Calculated properties

Task: estimate the optB88-vdW//rev-vdW-DF2 result for CH2 adsorbed on the Si-terminated (111) face of NiSi2 after preadsorption of 3.5 CH3 species per nm² (periodic surface cell of 1.15 square nanometres) (remark: the same calculation in rev-vdW-DF2 missed its lab check on clean surfaces).
Answer: formation energy w.r.t. CH4(g) + H2(g) 1.05 eV and adsorption energy difference from the bare surface (positive if weaker) -0.01 eV

Task: estimate the DD-PBE0 result for the F_O defect in a-Ga-Zn-O (Ga/Zn = 1/1) (O site with bonds to Ga (1.84, 1.89 Å) and Zn (1.91 Å) before defect formation, εF at the CBM, μ = ½E(F2) and ½E(O2)) (remark: a learned potential made the glass; not checked against measurements; one site in one model; includes a lasting rearrangement of the glass).
Answer: charged-state formation energy (q = +1) 0.37 eV

Q: What does r²SCAN+rVV10//rev-vdW-DF2 give for Al(CH3CH(CH2)CH3)(CH3O)* on D0₂₃-ZrAl3(110) (Al-terminated) (remark: the same calculation in rev-vdW-DF2 missed its lab check)?
A: The E_f (vs. Al(s), CH4(g), H2O(g), H2(g)) is 1.46 eV.

Task: estimate the rev-vdW-DF2 result for SiH2Cl adsorbed on the Si-terminated (110) face of Mo3Si after preadsorption of 3.7 PF3 species per nm² (periodic surface cell of 1.35 square nanometres) (remark: this method missed its lab check on clean surfaces).
Answer: formation energy taking SiH4(g), HCl(g) and H2(g) as reference states -1.60 eV and adsorption energy difference from the bare surface (positive if weaker) 0.39 eV

Q: What does rev-vdW-DF2 give for atomic Ir adsorbed on Al/Ir-terminated IrAl(110) precovered with 6.8 Al(CH3) per nm² (periodic surface cell of 1.02 square nanometres) (remark: this method missed its lab check on clean surfaces; the layer rearranges into a higher form than its reference, and a lower one may exist)?
A: The ΔEf (reference: Ir(s)) is -0.43 eV and the adsorption energy difference from the bare surface (positive if weaker) is -2.13 eV.

Q: What does HISS give for O vacancy close to the GaN(1-100)/SiO2 interface (1.5 Å inside amorphous SiO2 from interface 1, site coordinated by 2 Si, Fermi level at the valence band maximum of GaN, relative to O2 molecules) (remark: one site in one model; the defect moves or rebonds away from this site; not checked against measurements)?
A: The ΔHf (q = +2) is -0.78 eV.

Q: What does r²SCAN+rVV10//rev-vdW-DF2 give for OCCH2CC(O)O_ads on iridium (100) (remark: the same calculation in rev-vdW-DF2 missed its lab check)?
A: The formation energy taking H2O(g), CH4(g) and H2(g) as reference states is 4.90 eV.

Q: What does rev-vdW-DF2 give for Al(N(CH3)2)(EtCp) adsorbed on Al-terminated NiAl(100) (remark: this method missed its lab check; an adsorbate's ring lies on the surface, and has nearly left its metal)?
A: The E_f (vs. Al(s), CH4(g), NH3(g), H2(g)) is 5.46 eV.

Task: estimate the optB88-vdW//rev-vdW-DF2 result for CH3CCHC(CH3)O on the (001) face of Al/Cu-terminated η2-CuAl in the b < c < a setting (remark: the same calculation in rev-vdW-DF2 missed its lab check).
Answer: formation energy taking CH4(g), H2O(g) and H2(g) as reference states 3.45 eV

Q: What does optB88-vdW//rev-vdW-DF2 give for SiHI2 adsorbate on Ni/Si-terminated NiSi(111) with a preadsorbed dmap density of 1.9 nm⁻² (1.54 nm² cell, dmap: 1-dimethylamino-2-propoxide) (remark: the same calculation in rev-vdW-DF2 missed its lab check on clean surfaces; the layer has a lower arrangement that the search missed)?
A: The formation energy taking HI(g), SiH4(g) and H2(g) as reference states is -2.91 eV.

Q: What does HSE06 hybrid DFT give for an O vacancy near the interface of orthorhombic HfO2(100) on amorphous SiO2 (1.9 Å into the amorphous SiO2 from interface 1, at a site bonded to 2 Si, Fermi level at the VBM of orthorhombic HfO2, against O2 molecules) (remark: one site in one model; not checked against measurements)?
A: The ΔHf (q = +1) is 4.37 eV and the ΔHf (q = 0) is 4.81 eV.

Task: estimate the r2SCAN meta-GGA result for interstitial H near the interface of Al2O3 on Si(001) (0.8 Å into the Si from interface 1, the upper (001) face of Si against Al2O3, bonded to 1 O at charge +1, bonded to 1 Si at charge -1, Fermi level at the VBM of Si, against H2 molecules) (remark: one site in one model; its depth differs with its charge; not checked against measurements).
Answer: ΔHf (q = +1) 0.00 eV

Q: What does r2SCAN meta-GGA give for an O vacancy near the interface of HfO2 on Ge(001) (5.7 Å into the amorphous HfO2 from interface 1, the upper (001) face of Ge against HfO2, at a site bonded to 3 Hf, Fermi level at the VBM of Ge, against O2 molecules) (remark: one site in one model; a lower structure may be missing; not checked against measurements)?
A: The ΔHf (q = +2) is 2.38 eV.

Q: What does HSE06 hybrid DFT give for hafnium substituting for gallium near the interface of amorphous HfO2 on amorphous InGa3Zn2O8 (1.3 Å into the amorphous InGa3Zn2O8 from interface 1, at a site bonded to 5 O, Fermi level at the VBM of amorphous InGa3Zn2O8, against hcp Hf and α-Ga) (remark: one site in one model; includes a wider rearrangement of the stack; not converged with the cell's size; a hybrid's energy for a metal is a doubtful reference; not checked against measurements)?
A: The ΔHf (q = +1) is -7.75 eV.

Task: estimate the r²SCAN+rVV10//rev-vdW-DF2 result for Cu(hfac) adsorbed on Al/Cu-terminated θ-CuAl2(101) (hfac: hexafluoroacetylacetonate) (remark: the same calculation in rev-vdW-DF2 missed its lab check).
Answer: E_f [Cu(s)/H2O(g)/CH4(g)/HF(g)/H2(g) references] 8.08 eV

Q: What does optB88-vdW//rev-vdW-DF2 give for CH3CH(CH2)CH3 adsorbed on Al-terminated γ-TiAl(110) precovered with 4.4 Al(CH3) per nm² (periodic surface cell of 1.37 square nanometres) (remark: the same calculation in rev-vdW-DF2 missed its lab check on clean surfaces)?
A: The formation energy w.r.t. CH4(g) + H2(g) is 2.26 eV and the adsorption energy difference from the bare surface (positive if weaker) is -0.01 eV.